Computed values

bare Cu(111), surface Cu atom (bonded to 9 Cu, and to Ru of the adsorbate; 0.2 Å below the adsorbate-free surface's top heavy atom) beside the adsorbed product of the step RuCp2 → Ru(C5H5)* + C5H5*, coverage 1.14 per nm² by PBEsol ΔSCF on r²SCAN+rVV10 geometries (remark: its lab check passed, but had no case like this; the product may have lower forms) -> Cu 2p3/2 binding energy (referenced to the Fermi level, calibrated to one measured line) 932.88 eV, Cu 2p3/2 binding energy shift relative to the substrate peak 0.07 eV